We ran DFT (r2SCAN) on BaZn6Al2 intermetallic (P4/mmm) and found that its ħω_p is 5.52 eV, its root-mean-square Fermi velocity is 8.62 ×10⁵ m/s, its bulk resistivity × electron mean free path is 14.8 ×10⁻¹⁶ Ω m², its smallest principal plasma frequency is 3.56 eV, its max. plasma freq. is 6.28 eV and its resistivity × MFP along the best axis is 11.7 ×10⁻¹⁶ Ω m².

When Zr4FePt (I422) is calculated with DFT (r2SCAN), the volume magnetization μ0M is 0.22 T and the spin polarisation at the Fermi level is -22 %.

We ran DFT (r2SCAN) on zirconium tantalum carbide (ZrTaC2) (P4/mmm) and found that its elastic modulus c11 is 545 GPa, its elastic modulus c12 is 177 GPa, its elastic modulus c13 is 122 GPa, its elastic modulus c33 is 618 GPa, its elastic modulus c44 is 193 GPa and its elastic modulus c66 is 239 GPa.

We ran r2SCAN+rVV10 shifted to the HSE06 gap on rubidium cadmium indium bromide (RbCdInBr6) (P312) and found that its long-wavelength index of refraction is 1.82, its ion-clamped dielectric constant is 3.30, its refractive index n (λ = 589 nm) is 1.86, its long-wavelength birefringence is 0.019, its double refraction for 589 nm light is 0.024 and its Abbe number is 25.

We ran DFT (r2SCAN) on PtIn6Ge2O9 (Fm-3m) and found that its energy above hull (E_hull) is 0.0 meV atom⁻¹, its cohesive energy is 4.59 eV per atom, its density ρ is 7.56 g cm⁻³ and its E_form (SOC) is -1.621 eV per atom.

We ran DFT (r2SCAN) on CrMnAl24 intermetallic (C2/m) and found that its DOS(EF) is 0.25 per eV per atom.

We ran DFT (r2SCAN) on LiPuN2 (I41/amd) and found that its optical dielectric constant (real part, 633 nm) is 6.6 and its ε″(633 nm) is 4.5.

We ran DFT (r2SCAN) on potassium gadolinium tungsten oxide (KGdW2O8) (C2/c) and found that its theoretical dE_g^dir/d ln V is 0.97 eV, its log-log slope of magnetic moment versus volume is 0.01 and its bulk modulus is 97.9 GPa.

When CaCrMgNaO12Si4 (C2) is calculated with r2SCAN+U, the effective density of states in the valence band at room temperature is 9.2e+20 cm⁻³, the ΔE to next VB (same spin) is 0.06 eV and the splitting between the highest spin-up and highest spin-down valence states is 0.82 eV.

We ran r2SCAN shifted to the HSE06 gap on GeLa2S5 (P2_1/c) and found that its photon energy hν at the 1 per micron onset of direct absorption is 3.24 eV, its theoretical onset energy in excess of the band gap Eg is 0.23 eV, its photon energy hν at the 10 per micron onset of direct absorption is 3.70 eV, its direct contribution to the absorption coefficient at 589 nm is 0.00 per μm and its ideal solar cell efficiency η (thickness L = 0.5 μm, direct absorption) is 2.4 %.

When Y5Rh2Sb (I4/mcm) is calculated with DFT (r2SCAN), the theoretical band gap is 0.00 eV.

When TiCo6P4 (P-6m2) is calculated with DFT (r2SCAN), the titanium site moment is 0.59 μB.

We ran hybrid DFT (HSE06) on cadmium oxide (CdO) (I4/mcm) and found that its theoretical smallest direct band-gap energy Eg,dir is 1.91 eV and its theoretical band gap including spin-orbit coupling is 1.00 eV. In the lab, CdO (Fm-3m) shows an optical gap of 2.29 eV (polycrystal, direct, Burstein-shifted, electron concentration 0.9 to 1.6e20 cm-3, photocurrent quantum yield spectra). In the lab, CdO (phase not stated) shows a smallest direct gap of 2.28 eV (100 K, thermoreflectance).

We ran DFT (r2SCAN) on K4P2O6·4H2O (Cc) and found that its bulk/shear modulus ratio is 2.53, its speed of longitudinal sound waves is 4.85 km/s, its shear-wave speed cs is 2.47 km/s, its mean sound velocity vm is 2.77 km/s, its TD is 359 K and its minimum lattice thermal conductivity is 1.0 W/(m·K).

When CCoSi2WY2 (Cm) is calculated with DFT (r2SCAN), the lightness (L*) is 74, the a* (CIELAB colour) is 2, the colour coordinate b* is 0.00 and the C*ab is 2.

When GeIrO6Pd (P-31c) is calculated with DFT (r2SCAN), the occupation n_4d per Pd atom is 8.1, the barycentre of the filled part of the Pd 4d band referenced to the Fermi energy is -3.66 eV, the occupation n_4s per Ge atom is 0.6, the barycentre of the filled part of the Ge 4s band referenced to the Fermi energy is -8.57 eV, the occupation n_4p per Ge atom is 0.9 and the barycentre of the filled part of the Ge 4p band referenced to the Fermi energy is -6.31 eV.